crystal  symmetry  system  functional  remark  result  measured
WRu5Si4  P4/mmm  -  optB88-vdW  -  volume 13.2 Å³/atom  -
Y4RuCo  I422  -  DFT-HSE06  -  lowest optical phonon at the zone centre (negative if imaginary) 59.89 cm⁻¹  -
HfPdAl2  P4/mmm  -  DFT-PBEsol  -  formation energy -0.60 eV/atom  -
Cu3Au-type Pt$_{3}$Cd  -  -0.8% biaxial strain in the (001) plane  GAM  -  density of states within about 0.2 eV of the Fermi level 1.032 states/eV per atom; mean Fermi velocity 3.767 10⁵ m/s; energy relative to the unstrained cell 1.107 meV/atom; mean in-plane stress, positive in tension -1.227 GPa  -
ScInAl2N4  P-4m2  at 5 GPa  DFT-PBEsol  without LO-TO splitting  highest zone-center phonon frequency 758 cm-1  -
LiCu$_{2}$VS$_{4}$ (lithium copper vanadium sulfide)  #111  -  DFT (LDA)  doubtful  mean electron effective mass 2.52 m_e  -
Ir$_{2}$PbGe (iridium lead germanide)  #187  -  r2SCAN+SOC  doubtful  density of states within about 0.4 eV of the Fermi level 0.450 states/eV per atom  -
Se$_{2}$Br  #12  -  r2SCAN+D4  -  calculated smallest direct gap 1.141 eV  -
ZnSe (zinc selenide)  #186  -  DFT-PBEsol  doubtful  static dielectric constant 10.2  ZnSe (F-43m): static permittivity 9
Cd$_{6}$STe$_{5}$  #164  -  DFT-PBEsol  -  lowest optical phonon at the zone centre (negative if imaginary) -33.09 cm⁻¹  -
Hf$_{2}$InC MAX phase  #194  at 4 GPa  DFT-PBEsol  -  density of states within about 0.2 eV of the Fermi level 0.241 states/eV per atom  -
intermetallic Cd$_{2}$PtAg  #123  -  HISS+SOC  -  calculated band gap 0.00 eV  -